Calculated properties

PBEsol on HSE06 geometries predicts that C on O's site next to a vacancy of O in HfO2 (Pca21) (charge +1, spin 1/2, on the O site with 4 Hf at a mean 2.18 Å and the O site with 4 Hf at a mean 2.18 Å, about C1 symmetry, nucleus: Hf with 6 O at 2.06 to 2.25 Å and 1 C at 2.32 Å, 2.32 Å from the atom with the most spin) (remark: this charge is never the stable one; the electron may be partly the host's own; the isotropic part lacks core polarization) has a ¹⁷⁷Hf isotropic hyperfine parameter a_iso of 56.8 MHz and a ¹⁷⁷Hf anisotropic hyperfine parameter b (A∥ = a + 2b) of 6.28 MHz.